DFT results

compound  symmetry  case  theory  remark  ballistic-limit G/W [G₀/nm]  specific ballistic conductance Gb/A [×10¹⁵ S/m²]  ratio of ballistic conductance per cross-sectional area to that of the bulk  conductivity ratio σ/σ_bulk assuming equal, constant relaxation times
cubic Ir  Fm-3m, no. 225  freestanding (110) thin film (t = 0.27 nm), 2-layer slab at 300 K, current in the [1-10] direction  r²SCAN  not checked against measurements  6.49  1.85  0.921  0.846